Simulation summary

crystal; space group; system; functional; largest spin moment on one atom [μB]
GdO2; Fm-3m; pressurized to 4 GPa; HSEsol; 6.826